Crystal & System & Theory & Remark & Result \\
\hline
wurtzite-phase AlN (0001) layer between two grounded O-terminated IrO$_{2}$ (101) contacts & 8 cation planes thick, rutile IrO2 strained to fit the film, single domain, polarized from bottom to top, with one N moved from the film's outermost layer into the electrode at the top interface, one per 50 Å², neutral cell, planes counted from the interface that the polarization points away from & r2SCAN+rVV10 & not checked against measurements; an electrode reconstructed; the vacancy moved or changed its form; the defect is spread over several sites & mean cation Bader charge in cation plane 1 2.42 e; mean cation Bader charge in cation plane 2 2.40 e; mean cation Bader charge in cation plane 3 2.40 e; mean cation Bader charge in cation plane 4 2.40 e; mean cation Bader charge in cation plane 5 2.40 e; mean cation Bader charge in cation plane 6 2.40 e \\
a shorted capacitor of polar (Pca21) Hf0.5Zr0.5O2 (001) between Mo(110) electrodes & 4 cation planes thick, ordered alloy, bcc Mo strained to fit the film, abrupt single-domain model, polarization counted from cubic fluorite, planes counted from the interface that the polarization points away from & r2SCAN+rVV10 & not checked against measurements & mean cation Bader charge in cation plane 1 2.44 e; mean cation Bader charge in cation plane 2 2.67 e; mean cation Bader charge in cation plane 3 2.66 e; mean cation Bader charge in cation plane 4 2.27 e \\
shorted SrRuO$_{3}$(001)/BaTiO$_{3}$(001)/SrRuO$_{3}$(001) MFM stack (tetragonal P4mm ferroelectric, SrO electrode termination) & 25 cation planes thick, ending in TiO2, cubic perovskite SrRuO3 strained to fit the film, abrupt single-domain model, planes counted from the interface that the polarization points away from & r2SCAN+rVV10 & not checked against measurements & mean cation Bader charge in cation plane 1 2.30 e; mean cation Bader charge in cation plane 2 1.56 e; mean cation Bader charge in cation plane 3 2.30 e; mean cation Bader charge in cation plane 4 1.56 e; mean cation Bader charge in cation plane 5 2.30 e; mean cation Bader charge in cation plane 6 1.56 e \\
a shorted capacitor of polar (Pca21) ZrO2 (111) between Ni(111) electrodes & 6 cation planes thick, fcc Ni strained to fit the film, abrupt single-domain model, polarization counted from cubic fluorite, planes counted from the interface that the polarization points away from & r2SCAN+rVV10 & not checked against measurements & mean cation Bader charge in cation plane 1 2.59 e; mean cation Bader charge in cation plane 2 2.68 e; mean cation Bader charge in cation plane 3 2.68 e; mean cation Bader charge in cation plane 4 2.68 e; mean cation Bader charge in cation plane 5 2.68 e; mean cation Bader charge in cation plane 6 2.52 e \\
w-AlN(0001) capacitor with SrO-terminated SrVO$_{3}$(001) electrodes under short-circuit boundary conditions & 8 cation planes thick, cubic perovskite SrVO3 strained to fit the film, single domain, planes counted from the interface that the polarization points away from & r2SCAN+rVV10 & not checked against measurements; an electrode reconstructed; an interface reacted & mean cation Bader charge in cation plane 1 2.39 e; mean cation Bader charge in cation plane 2 2.40 e; mean cation Bader charge in cation plane 3 2.40 e; mean cation Bader charge in cation plane 4 2.40 e; mean cation Bader charge in cation plane 5 2.40 e; mean cation Bader charge in cation plane 6 2.40 e \\
T-phase (P4mm) BaTiO$_{3}$ (001) layer between two grounded Pd (001) contacts & 16 cation planes thick, ending in TiO2 below and BaO above, fcc Pd strained to fit the film, abrupt single-domain model, polarized toward the top interface, reached by spontaneous reversal from the opposite polarity, planes counted from the interface that the polarization points away from & r2SCAN+rVV10 & not checked against measurements & mean cation Bader charge in cation plane 1 2.19 e; mean cation Bader charge in cation plane 2 1.57 e; mean cation Bader charge in cation plane 3 2.28 e; mean cation Bader charge in cation plane 4 1.56 e; mean cation Bader charge in cation plane 5 2.28 e; mean cation Bader charge in cation plane 6 1.56 e \\
short-circuited metal-insulator-metal stack (metal: Ir(111), insulator: wurtzite ZnO(0001)) & MFM stack with abrupt interfaces, single-domain FE of 8 cation layers, FCC iridium strained to the FE lattice, first layer at the contact with P directed away from the metal & r2SCAN+rVV10 & not checked against measurements & mean cation Bader charge in cation plane 1 1.25 e; mean cation Bader charge in cation plane 2 1.26 e; mean cation Bader charge in cation plane 3 1.27 e; mean cation Bader charge in cation plane 4 1.27 e; mean cation Bader charge in cation plane 5 1.27 e; mean cation Bader charge in cation plane 6 1.26 e \\
short-circuited TiB$_{2}$(0001)/Hf$_{0.5}$Zr$_{0.5}$O$_{2}$(001)/TiB$_{2}$(0001) capacitor with a polar Pca2_1 film and Ti-terminated electrodes & 8 cation planes thick, ordered alloy, AlB2-type TiB2 strained to fit the film, abrupt single-domain model, polarization counted from cubic fluorite, planes counted from the interface that the polarization points away from & r2SCAN+rVV10 & not checked against measurements & mean cation Bader charge in cation plane 1 2.21 e; mean cation Bader charge in cation plane 2 2.67 e; mean cation Bader charge in cation plane 3 2.67 e; mean cation Bader charge in cation plane 4 2.67 e; mean cation Bader charge in cation plane 5 2.67 e; mean cation Bader charge in cation plane 6 2.65 e \\
short-circuited TiN(111)/ZrO$_{2}$(001)/TiN(111) capacitor with a polar Pca2_1 film and Ti-terminated electrodes & 4 cation planes thick, rock-salt TiN strained to fit the film, abrupt single-domain model, polarization counted from cubic fluorite, polarity named as it started, planes counted from the interface that the polarization points away from & r2SCAN+rVV10 & not checked against measurements; the film distorted out of its phase & mean cation Bader charge in cation plane 1 2.14 e; mean cation Bader charge in cation plane 2 2.67 e; mean cation Bader charge in cation plane 3 2.66 e; mean cation Bader charge in cation plane 4 1.98 e \\
a shorted capacitor of polar (Pca21) Hf0.5Zr0.5O2 (111) between Ru(0001) electrodes & 6 cation planes thick, ordered alloy, hcp Ru strained to fit the film, abrupt single-domain model, polarization counted from cubic fluorite, with 1/4 O removed for each outermost cation at its top interface, polarized away from the top interface, planes counted from the interface that the polarization points away from & r2SCAN+rVV10 & not checked against measurements & mean cation Bader charge in cation plane 1 2.50 e; mean cation Bader charge in cation plane 2 2.67 e; mean cation Bader charge in cation plane 3 2.67 e; mean cation Bader charge in cation plane 4 2.67 e; mean cation Bader charge in cation plane 5 2.67 e; mean cation Bader charge in cation plane 6 2.51 e \\
shorted FeCAP made of (111)-oriented Pca21 ZrO$_{2}$ and Ru(0001) electrodes & 6 cation planes thick, hcp Ru strained to fit the film, abrupt single-domain model, polarization counted from cubic fluorite, polarized from bottom to top, with one O vacancy in the outermost layer at the top interface, one per 46 Å², neutral cell, planes counted from the interface that the polarization points away from & r2SCAN+rVV10 & not checked against measurements & mean cation Bader charge in cation plane 1 2.58 e; mean cation Bader charge in cation plane 2 2.68 e; mean cation Bader charge in cation plane 3 2.68 e; mean cation Bader charge in cation plane 4 2.68 e; mean cation Bader charge in cation plane 5 2.68 e; mean cation Bader charge in cation plane 6 2.43 e \\
shorted FeCAP made of (001)-oriented Pca21 Hf$_{0.5}$Zr$_{0.5}$O$_{2}$ and W(110) electrodes & 8 cation planes thick, ordered alloy, bcc W strained to fit the film, abrupt single-domain model, polarization counted from cubic fluorite, with La in place of all the outermost cations and 1/2 O removed for each outermost cation at its top interface, polarized away from the top interface, planes counted from the interface that the polarization points away from & r2SCAN+rVV10 & not checked against measurements & mean cation Bader charge in cation plane 1 1.99 e; mean cation Bader charge in cation plane 2 2.65 e; mean cation Bader charge in cation plane 3 2.67 e; mean cation Bader charge in cation plane 4 2.67 e; mean cation Bader charge in cation plane 5 2.67 e; mean cation Bader charge in cation plane 6 2.67 e \\
shorted SrRuO$_{3}$(001)/PbTiO$_{3}$(001)/SrRuO$_{3}$(001) MFM stack (tetragonal P4mm ferroelectric, RuO$_{2}$ electrode termination) & 17 cation planes thick, ending in PbO, cubic perovskite SrRuO3 strained to fit the film, abrupt single-domain model, planes counted from the interface that the polarization points away from & r2SCAN+rVV10 & not checked against measurements & mean cation Bader charge in cation plane 1 1.46 e; mean cation Bader charge in cation plane 2 2.31 e; mean cation Bader charge in cation plane 3 1.44 e; mean cation Bader charge in cation plane 4 2.31 e; mean cation Bader charge in cation plane 5 1.43 e; mean cation Bader charge in cation plane 6 2.31 e \\
a shorted capacitor of wurtzite Al0.75Sc0.25N (0001) between C-ended TaC(111) electrodes & 8 cation planes thick, ordered alloy with zigzag chains of the rarer cation, rock-salt TaC strained to fit the film, abrupt single-domain model, planes counted from the interface that the polarization points away from & r2SCAN+rVV10 & not checked against measurements & mean cation Bader charge in cation plane 1 2.23 e; mean cation Bader charge in cation plane 2 2.25 e; mean cation Bader charge in cation plane 3 2.26 e; mean cation Bader charge in cation plane 4 2.26 e; mean cation Bader charge in cation plane 5 2.26 e; mean cation Bader charge in cation plane 6 2.26 e \\
shorted FeCAP made of (001)-oriented Pca21 Hf$_{0.5}$Zr$_{0.5}$O$_{2}$ and Hf(0001) electrodes & 8 cation planes thick, ordered alloy, hcp Hf strained to fit the film, abrupt single-domain model, polarization counted from cubic fluorite, planes counted from the interface that the polarization points away from & r2SCAN+rVV10 & not checked against measurements; the electrode is strained by up to 5.1% & mean cation Bader charge in cation plane 1 2.29 e; mean cation Bader charge in cation plane 2 2.67 e; mean cation Bader charge in cation plane 3 2.67 e; mean cation Bader charge in cation plane 4 2.67 e; mean cation Bader charge in cation plane 5 2.67 e; mean cation Bader charge in cation plane 6 2.67 e \\
shorted FeCAP made of (001)-oriented Pca21 HfO$_{2}$ and Pt(111) electrodes & 8 cation planes thick, fcc Pt strained to fit the film, abrupt single-domain model, polarization counted from cubic fluorite, planes counted from the interface that the polarization points away from & r2SCAN+rVV10 & not checked against measurements; the electrode is strained by up to 6.2%; an electrode reconstructed & mean cation Bader charge in cation plane 1 2.61 e; mean cation Bader charge in cation plane 2 2.66 e; mean cation Bader charge in cation plane 3 2.65 e; mean cation Bader charge in cation plane 4 2.66 e; mean cation Bader charge in cation plane 5 2.66 e; mean cation Bader charge in cation plane 6 2.66 e \\
T-phase (P4mm) PbTiO$_{3}$ (001) layer between two grounded V (001) contacts & 16 cation planes thick, ending in TiO2 below and PbO above, bcc V strained to fit the film, abrupt single-domain model, polarized toward the top interface, planes counted from the interface that the polarization points away from & r2SCAN+rVV10 & not checked against measurements; the electrode is strained by up to 7.9% & mean cation Bader charge in cation plane 1 2.15 e; mean cation Bader charge in cation plane 2 1.42 e; mean cation Bader charge in cation plane 3 2.28 e; mean cation Bader charge in cation plane 4 1.42 e; mean cation Bader charge in cation plane 5 2.28 e; mean cation Bader charge in cation plane 6 1.42 e \\
shorted FeCAP made of (001)-oriented Pca21 ZrO$_{2}$ and Zr(0001) electrodes & 8 cation planes thick, hcp Zr strained to fit the film, abrupt single-domain model, polarization counted from cubic fluorite, planes counted from the interface that the polarization points away from & r2SCAN+rVV10 & not checked against measurements; the electrode is strained by up to 6.2%; an electrode reconstructed & mean cation Bader charge in cation plane 1 2.24 e; mean cation Bader charge in cation plane 2 2.67 e; mean cation Bader charge in cation plane 3 2.68 e; mean cation Bader charge in cation plane 4 2.68 e; mean cation Bader charge in cation plane 5 2.68 e; mean cation Bader charge in cation plane 6 2.64 e \\
ferroelectric orthorhombic (Pca2_1) Hf$_{0.5}$Zr$_{0.5}$O$_{2}$(111) sandwiched between short-circuited Al(111) electrodes & ordered alloy, 6 cation layers thick, Al (fcc) strained to the film's in-plane lattice, single-domain state, abrupt interfaces, polarization zero at cubic fluorite, layer 1 on the negative bound-charge side & r2SCAN+rVV10 & not checked against measurements & mean cation Bader charge in cation plane 1 2.60 e; mean cation Bader charge in cation plane 2 2.67 e; mean cation Bader charge in cation plane 3 2.67 e; mean cation Bader charge in cation plane 4 2.67 e; mean cation Bader charge in cation plane 5 2.67 e; mean cation Bader charge in cation plane 6 2.47 e \\
short-circuited TaN(111)/ZrO$_{2}$(001)/TaN(111) capacitor with a polar Pca2_1 film and Ta-terminated electrodes & 8 cation planes across the film, misfit taken up by straining the rock-salt TaN, abrupt single-domain approximation, P measured from cubic fluorite, planes indexed from the interface at the tail of P & r2SCAN+rVV10 & not checked against measurements; an electrode reconstructed & mean cation Bader charge in cation plane 1 2.34 e; mean cation Bader charge in cation plane 2 2.67 e; mean cation Bader charge in cation plane 3 2.68 e; mean cation Bader charge in cation plane 4 2.68 e; mean cation Bader charge in cation plane 5 2.68 e; mean cation Bader charge in cation plane 6 2.68 e \\
short-circuited RuO$_{2}$(100)/Hf$_{0.5}$Zr$_{0.5}$O$_{2}$(001)/RuO$_{2}$(100) capacitor with a polar Pca2_1 film and O-terminated electrodes & 4 cation planes thick, ordered alloy, rutile RuO2 strained to fit the film, abrupt single-domain model, polarization counted from cubic fluorite, polarity named as it started, planes counted from the interface that the polarization points away from & r2SCAN+rVV10 & not checked against measurements; the film distorted out of its phase & mean cation Bader charge in cation plane 1 2.64 e; mean cation Bader charge in cation plane 2 2.67 e; mean cation Bader charge in cation plane 3 2.67 e; mean cation Bader charge in cation plane 4 2.64 e \\
a shorted capacitor of wurtzite AlN (0001) between SrO-ended SrRuO3(001) electrodes & 8 cation planes thick, cubic perovskite SrRuO3 strained to fit the film, abrupt single-domain model, planes counted from the interface that the polarization points away from & r2SCAN+rVV10 & not checked against measurements; an electrode reconstructed & mean cation Bader charge in cation plane 1 2.38 e; mean cation Bader charge in cation plane 2 2.40 e; mean cation Bader charge in cation plane 3 2.40 e; mean cation Bader charge in cation plane 4 2.40 e; mean cation Bader charge in cation plane 5 2.40 e; mean cation Bader charge in cation plane 6 2.40 e \\
(0001)-oriented wurtzite-type GaN between W-terminated WN(0001) electrodes at zero bias & 8 cation planes thick, NiAs-type WN strained to fit the film, single domain, planes counted from the interface that the polarization points away from & r2SCAN+rVV10 & not checked against measurements; an interface reacted & mean cation Bader charge in cation plane 1 1.57 e; mean cation Bader charge in cation plane 2 1.61 e; mean cation Bader charge in cation plane 3 1.62 e; mean cation Bader charge in cation plane 4 1.62 e; mean cation Bader charge in cation plane 5 1.62 e; mean cation Bader charge in cation plane 6 1.62 e \\
short-circuited metal-insulator-metal stack (metal: W(111), insulator: wurtzite AlN(0001)) & 8 cation planes thick, bcc W strained to fit the film, abrupt single-domain model, planes counted from the interface that the polarization points away from & r2SCAN+rVV10 & not checked against measurements & mean cation Bader charge in cation plane 1 2.39 e; mean cation Bader charge in cation plane 2 2.40 e; mean cation Bader charge in cation plane 3 2.40 e; mean cation Bader charge in cation plane 4 2.40 e; mean cation Bader charge in cation plane 5 2.40 e; mean cation Bader charge in cation plane 6 2.40 e \\
T-phase (P4mm) PbTiO$_{3}$ (001) layer between two grounded Pd (001) contacts & 17 cation planes thick, ending in TiO2, fcc Pd strained to fit the film, abrupt single-domain model, planes counted from the interface that the polarization points away from & r2SCAN+rVV10 & not checked against measurements & mean cation Bader charge in cation plane 1 2.23 e; mean cation Bader charge in cation plane 2 1.44 e; mean cation Bader charge in cation plane 3 2.30 e; mean cation Bader charge in cation plane 4 1.43 e; mean cation Bader charge in cation plane 5 2.30 e; mean cation Bader charge in cation plane 6 1.43 e \\
a shorted capacitor of polar (Pca21) ZrO2 (001) between NiO2-ended LaNiO3(001) electrodes & 8 cation planes thick, cubic perovskite LaNiO3 strained to fit the film, abrupt single-domain model, polarization counted from cubic fluorite, planes counted from the interface that the polarization points away from & r2SCAN+rVV10 & not checked against measurements; the electrode is strained by up to 5.7%; an electrode reconstructed & mean cation Bader charge in cation plane 1 2.67 e; mean cation Bader charge in cation plane 2 2.69 e; mean cation Bader charge in cation plane 3 2.68 e; mean cation Bader charge in cation plane 4 2.68 e; mean cation Bader charge in cation plane 5 2.68 e; mean cation Bader charge in cation plane 6 2.69 e \\
a shorted capacitor of tetragonal (P4mm) BaTiO3 (001) between O-ended RuO2(110) electrodes & 11 cation planes thick, ending in BaO, rutile RuO2 strained to fit the film, single domain, planes counted from the interface that the polarization points away from & r2SCAN+rVV10 & not checked against measurements; an interface reacted & mean cation Bader charge in cation plane 1 1.58 e; mean cation Bader charge in cation plane 2 2.23 e; mean cation Bader charge in cation plane 3 1.56 e; mean cation Bader charge in cation plane 4 2.29 e; mean cation Bader charge in cation plane 5 1.56 e; mean cation Bader charge in cation plane 6 2.29 e \\
T-phase (P4mm) BaTiO$_{3}$ (001) layer between two grounded Pt (001) contacts & 17 cation planes thick, ending in TiO2, at -1% biaxial strain, fcc Pt strained to fit the film, abrupt single-domain model, planes counted from the interface that the polarization points away from & r2SCAN+rVV10 & not checked against measurements & mean cation Bader charge in cation plane 1 2.18 e; mean cation Bader charge in cation plane 2 1.57 e; mean cation Bader charge in cation plane 3 2.29 e; mean cation Bader charge in cation plane 4 1.56 e; mean cation Bader charge in cation plane 5 2.29 e; mean cation Bader charge in cation plane 6 1.56 e \\
a shorted capacitor of wurtzite AlN (0001) between Nb-ended NbN(111) electrodes & 8 cation planes thick, rock-salt NbN strained to fit the film, abrupt single-domain model, planes counted from the interface that the polarization points away from & r2SCAN+rVV10 & not checked against measurements; an electrode reconstructed & mean cation Bader charge in cation plane 1 2.40 e; mean cation Bader charge in cation plane 2 2.40 e; mean cation Bader charge in cation plane 3 2.40 e; mean cation Bader charge in cation plane 4 2.40 e; mean cation Bader charge in cation plane 5 2.40 e; mean cation Bader charge in cation plane 6 2.40 e \\
(001) slab of HfO$_{2}$ in the polar orthorhombic Pca2_1 phase between the SrO faces of shorted SrVO$_{3}$(001) electrodes & 8 cation planes thick, cubic perovskite SrVO3 strained to fit the film, abrupt single-domain model, polarization counted from cubic fluorite, planes counted from the interface that the polarization points away from & r2SCAN+rVV10 & not checked against measurements; the electrode is strained by up to 7.2% & mean cation Bader charge in cation plane 1 2.60 e; mean cation Bader charge in cation plane 2 2.66 e; mean cation Bader charge in cation plane 3 2.66 e; mean cation Bader charge in cation plane 4 2.66 e; mean cation Bader charge in cation plane 5 2.66 e; mean cation Bader charge in cation plane 6 2.66 e \\
T-phase (P4mm) PbTiO$_{3}$ (001) layer between two grounded Cr (001) contacts & 17 cation planes thick, ending in TiO2, bcc Cr strained to fit the film, abrupt single-domain model, planes counted from the interface that the polarization points away from & r2SCAN+rVV10 & not checked against measurements & mean cation Bader charge in cation plane 1 2.16 e; mean cation Bader charge in cation plane 2 1.43 e; mean cation Bader charge in cation plane 3 2.30 e; mean cation Bader charge in cation plane 4 1.43 e; mean cation Bader charge in cation plane 5 2.30 e; mean cation Bader charge in cation plane 6 1.43 e \\
slab of Pca2_1 Hf$_{0.5}$Zr$_{0.5}$O$_{2}$(001) in contact on both sides with the Si face of short-circuited CoSi$_{2}$(001) electrodes & 8 cation planes thick, ordered alloy, fluorite-type CoSi2 strained to fit the film, abrupt single-domain model, polarization counted from cubic fluorite, with 1 O removed for each outermost cation at its top interface, polarized toward the top interface, planes counted from the interface that the polarization points away from & r2SCAN+rVV10 & not checked against measurements; the electrode is strained by up to 5.1% & mean cation Bader charge in cation plane 1 2.57 e; mean cation Bader charge in cation plane 2 2.67 e; mean cation Bader charge in cation plane 3 2.67 e; mean cation Bader charge in cation plane 4 2.67 e; mean cation Bader charge in cation plane 5 2.67 e; mean cation Bader charge in cation plane 6 2.67 e \\